Bi2PdPtSr2 (space group Pc, No. 7) | MACE-MPA-0 (machine-learned potential) | shear modulus (Hill average): 13.39 GPa | Young's modulus (Hill average): 36.55 GPa | Poisson's ratio (Hill average): 0.365 | longitudinal speed of sound in a polycrystal: 2.727 km/s | transverse speed of sound in a polycrystal: 1.258 km/s | elastic Debye temperature: 136.9 K
Na2LiRhCl6 (space group R3) | optB88-vdW | calculated smallest direct gap: 1.946 eV